the reaction N(CH3)3* → CH3N(CH2)CH3* + H* on Al-terminated D023-ZrAl3(110) | RPBE//rev-vdW-DF2 | activation barrier relative to the adsorbed reactant: 1.56 eV | E_TS relative to the gas-phase reactant: 1.17 eV
cyclo-CH(CH2CH3)CH2CH2CH2CH2/RuAl(110) (Al/Ru termination) | rev-vdW-DF2 (remark: this method missed its lab check) | adsorption energy (negative values indicate binding): -1.00 eV | energy of formation from CH4(g) and H2(g): 3.63 eV